{"formula": "SiH4 coadsorbed with acac on Mo(110) (acac preadsorbed at 2.3 nm⁻²)", "case": "1.75 nm² cell, acac: acetylacetonate", "xc": "r2SCAN+rVV10//rev-vdW-DF2", "remark": "the same calculation in rev-vdW-DF2 missed its lab check on clean surfaces; an adsorbed state may be short-lived; it may split as it lands; the layer has a lower arrangement that the search missed", "adsorption energy E_ads (negative = bound) [eV]": -2.66}
{"formula": "O2 adsorbed on the clean Ag(111) surface", "case": "coverage 0.87 per nm², intact", "xc": "rev-vdW-DF2", "remark": "the same calculation in r2SCAN+rVV10 missed its lab check", "adsorption energy (negative if bound) [eV]": -0.22}
{"formula": "Hf(NEtMe)4 adsorbed on a free monolayer of WS2", "case": "coverage 0.72 per nm², intact", "xc": "rev-vdW-DF2//r2SCAN+rVV10", "remark": "not checked against measurements", "adsorption energy (negative if bound) [eV]": -0.78}
{"formula": "SiHCl3 adsorbed on the Si-terminated (112) surface of tetragonal WSi2 precovered with Si at 14.5 nm⁻²", "case": "1.24 nm² cell", "xc": "optB88-vdW//rev-vdW-DF2", "remark": "the same calculation in rev-vdW-DF2 missed its lab check on clean surfaces; an adsorbed state may be short-lived; the search may have missed a lower arrangement of the layer", "adsorption energy E_ads (negative = bound) [eV]": -0.52, "weakening of adsorption relative to the clean surface (positive if weaker) [eV]": -0.01}
{"formula": "AlH(CH3)2 adsorbed on Al-terminated θ-CuAl2(001) precovered with 1.1 iPr-amd per nm²", "case": "1.83 nm² cell, iPr-amd: N,N'-diisopropylacetamidinate", "xc": "r2SCAN+rVV10//rev-vdW-DF2", "remark": "the same calculation in rev-vdW-DF2 missed its lab check on clean surfaces", "adsorption energy E_ads (negative = bound) [eV]": -1.74}
{"formula": "F* on Ir(111) with 23.3 pre-adsorbed B* per nm²", "case": "1.03 nm² cell", "xc": "rev-vdW-DF2", "remark": "this method missed its lab check on clean surfaces; the search may have missed a lower arrangement of the layer", "adsorption energy E_ads (negative = bound) [eV]": -5.56, "weakening of adsorption relative to the clean surface (positive if weaker) [eV]": -1.92}
{"formula": "CF2 on 1 ML H-capped Ge(111) (one H atop each top Ge)", "case": "coverage 0.80 per nm², intact", "xc": "HSE06-D3//r2SCAN+rVV10", "remark": "not checked against measurements; at best metastable, as a reacted form is lower in r2SCAN+rVV10", "adsorption energy (negative if bound) [eV]": -0.08}
{"formula": "HiPr-amd adsorbed on Al-terminated NiAl(100)", "case": "HiPr-amd: N,N'-diisopropylacetamidine", "xc": "r2SCAN+rVV10//rev-vdW-DF2", "remark": "the same calculation in rev-vdW-DF2 missed its lab check", "adsorption energy E_ads (negative = bound) [eV]": -3.03, "E_form (ref. CH4(g), NH3(g), H2(g)) [eV]": 4.58}
{"formula": "SiH3CH3 adsorbed on a Co/Si-terminated CoSi(100) slab already carrying 3.2 Me-amd per nm²", "case": "1.56 nm² cell, Me-amd: N,N'-dimethylacetamidinate", "xc": "optB88-vdW//rev-vdW-DF2", "remark": "the same calculation in rev-vdW-DF2 missed its lab check on clean surfaces; it may split as it lands; the layer has a lower arrangement that the search missed", "adsorption energy E_ads (negative = bound) [eV]": -0.54}
{"formula": "AsH3 on hydroxyl-covered wurtzite ZnO(0001), bridging OH density 5.6 nm⁻²", "case": "coverage 0.92 per nm², intact", "xc": "rev-vdW-DF2//r2SCAN+rVV10", "remark": "not checked against measurements; the slab has an unscreened polarization field", "adsorption energy (negative if bound) [eV]": -0.29}
{"formula": "SiCl4 adsorbed on the silicon-terminated (112) face of tetragonal MoSi2 already covered with 14.5 fluorine atoms per square nanometer", "case": "1.24 nm² cell", "xc": "optB88-vdW//rev-vdW-DF2", "remark": "the same calculation in rev-vdW-DF2 missed its lab check on clean surfaces; the surface itself rearranges; the layer has a lower arrangement that the search missed; may include a further rebuilding of the surface", "adsorption energy E_ads (negative = bound) [eV]": -0.53, "weakening of adsorption relative to the clean surface (positive if weaker) [eV]": -0.02}
{"formula": "SiH3N(CH3)2 adsorbed on Si-terminated CoSi2(111) precovered with 4.0 (Cp) per nm²", "case": "1.49 nm² cell", "xc": "r2SCAN+rVV10//rev-vdW-DF2", "remark": "the same calculation in rev-vdW-DF2 missed its lab check on clean surfaces; an adsorbed state may be short-lived; the layer has a lower arrangement that the search missed", "adsorption energy E_ads (negative = bound) [eV]": -0.55}
{"formula": "RhF3 on Al/Rh-terminated RhAl(110) with 7.9 preadsorbed C atoms/nm²", "case": "1.01 nm² cell", "xc": "RPBE//rev-vdW-DF2", "remark": "the same calculation in rev-vdW-DF2 missed its lab check on clean surfaces; the surface itself rearranges; a bond is so stretched that an adsorbate may be little more than its pieces; the layer rearranges into a lower form than its reference; an adsorbed state may be short-lived; may include a further rebuilding of the surface; the layer is metastable", "adsorption energy E_ads (negative = bound) [eV]": -7.52}
{"formula": "Rh(EtCp)(chd) adsorbed on Rh(211) precovered with 7.9 NH per nm²", "case": "1.78 nm² cell, chd: 1,3-cyclohexadiene", "xc": "rev-vdW-DF2", "remark": "this method missed its lab check on clean surfaces", "adsorption energy E_ads (negative = bound) [eV]": -1.04}
{"formula": "Nb(CH3)3Cl2(ads) on NbSi2(10-12) (Si-term., 3.3 N(CH3)2/nm² preadsorbed)", "case": "1.53 nm² cell", "xc": "r2SCAN+rVV10//rev-vdW-DF2", "remark": "the same calculation in rev-vdW-DF2 missed its lab check on clean surfaces; the layer rearranges into a higher form than its reference, and a lower one may exist; the search may have missed a lower arrangement of the layer", "adsorption energy E_ads (negative = bound) [eV]": -0.94, "weakening of adsorption relative to the clean surface (positive if weaker) [eV]": 0.74}
{"formula": "Ru(CO)5 adsorbed on Al-terminated RuAl(100) precovered with 6.2 CO per nm²", "case": "1.61 nm² cell", "xc": "r2SCAN+rVV10//rev-vdW-DF2", "remark": "the same calculation in rev-vdW-DF2 missed its lab check on clean surfaces", "adsorption energy E_ads (negative = bound) [eV]": -2.41, "weakening of adsorption relative to the clean surface (positive if weaker) [eV]": -0.11}